First-principles data

Br2ClCs2F3 (space group P3m1, no. 156) by r2SCAN meta-GGA => CsBrF2–CsBrCl2 mixing energy (P63/mmc endmembers as reference) 6.270 meV/atom